First-principles data

r2SCAN gives cubic Ag1 Ga1 Sc2 [Fm-3m] a net spin moment of 0.0 μB per atom.
r2SCAN predicts that a (100)-oriented surface of monoclinic La2 Ru2 Tm3 [C2/c] has a workfunction of 2.9 eV.
r2SCAN predicts that K3Cu2GeP3 [Cmcm] has a net spin moment of 0.0 μB per atom.
r2SCAN predicts that triclinic Cu47 Ge6 Pd1 [P1] has a volume per atom of 12 Å³ per atom.